## amorphous InGaZnO_x (In/Ga/Zn molar ratio 5/1/6), Zn atom (bonded to 4 O; to 5 O without the defect; 3.75 Å from the defect) at interstitial H (charge -1; as a hydroxyl; nearest metals Zn at 2.4 Å, In at 2.6 Å, In at 2.8 Å, In at 2.9 Å and In at 3.1 Å)
r²SCAN results
remark: such values missed their lab check; a learned potential made the glass; metals trap two of the electrons, and in HSE06 such forms are almost never as stable as charge +1; includes a lasting rearrangement of the glass
⁶⁷Zn C_Q: 22.8 MHz
asymmetry η_Q of the quadrupole coupling tensor: 0.59

## amorphous InGaZnO_x (In/Ga/Zn molar ratio 2/1/2), Zn atom (bonded to 4 O; 3.66 Å from the defect) at an O vacancy (charge +2; the missing O was bonded to 2 In, 1 Ga and 1 Zn; nearest metals Ga at 2.1 Å, Zn at 2.4 Å, In at 2.4 Å, In at 2.6 Å and Ga at 3.2 Å)
r²SCAN results
remark: such values missed their lab check; a learned potential made the glass
⁶⁷Zn C_Q: -26.4 MHz
asymmetry η_Q of the quadrupole coupling tensor: 0.87

## low-density a-InGaZnO₄ (ρ = 5.24 g/cm³), Zn atom (bonded to 4 O; 3.66 Å from the defect) at interstitial H (charge -1; as a hydroxyl; nearest metals Zn at 2.4 Å, In at 2.6 Å, In at 3.0 Å, Ga at 3.2 Å and Ga at 3.2 Å)
LAK on r²SCAN geometries results
remark: such values missed their lab check; a learned potential made the glass; metals trap two of the electrons, and in HSE06 such forms are almost never as stable as charge +1; includes a lasting rearrangement of the glass
⁶⁷Zn C_Q: 12.4 MHz

## amorphous InGaZnO_x (In/Ga/Zn molar ratio 1/1/4), Zn atom (bonded to 4 O at 1.91 to 2.02 Å), defect-free, melt-quenched sample 1
LAK on r²SCAN geometries results
remark: such values missed their lab check; a learned potential made the glass
⁶⁷Zn C_Q: 14.9 MHz

## In-Zn-O in the amorphous phase (In:Zn at. ratio 1:1), Zn atom (bonded to 5 O; 3.93 Å from the defect) at an O vacancy (charge +2; the missing O was bonded to 1 In and 3 Zn; nearest metals Zn at 1.9 Å, In at 2.1 Å, Zn at 2.2 Å, Zn at 3.1 Å and Zn at 3.2 Å)
r²SCAN results
remark: such values missed their lab check; a learned potential made the glass
⁶⁷Zn C_Q: 21.2 MHz
asymmetry η_Q of the quadrupole coupling tensor: 0.55

## amorphous In-Ga-Zn oxide (In:Ga:Zn = 3:1:2), Zn atom (bonded to 4 O at 1.92 to 2.05 Å), defect-free, quenched sample 3
HSE06 on r²SCAN geometries results
remark: such values missed their lab check; a learned potential made the glass
⁶⁷Zn C_Q: 11.2 MHz

## In-Zn-O in the amorphous phase (In:Zn at. ratio 1:2), Zn atom (bonded to 4 O; to 5 O without the defect; 2.33 Å from the defect) at interstitial H (charge -1; as H on metal; nearest metals Zn at 1.6 Å, Zn at 1.8 Å, Zn at 2.3 Å, Zn at 3.1 Å and In at 3.3 Å)
r²SCAN results
remark: such values missed their lab check; a learned potential made the glass; usually not the lowest form at this charge; includes a lasting rearrangement of the glass
⁶⁷Zn C_Q: 17.7 MHz
asymmetry η_Q of the quadrupole coupling tensor: 0.69

## amorphous InGaZnO_x (In/Ga/Zn molar ratio 2/2/1), Zn atom (bonded to 5 O; 3.03 Å from the defect) at interstitial H (charge +1; as a hydroxyl; nearest metals Ga at 2.3 Å, Ga at 2.5 Å, Ga at 2.5 Å, In at 2.6 Å and Zn at 3.0 Å)
HSE06 on r²SCAN geometries results
remark: such values missed their lab check; a learned potential made the glass
⁶⁷Zn C_Q: 13.0 MHz